With r²SCAN, we obtain for Ga4NP2Sb (space group Pmm2) a density of states within about 0.2 eV of the Fermi energy of 0.103 states/eV per atom.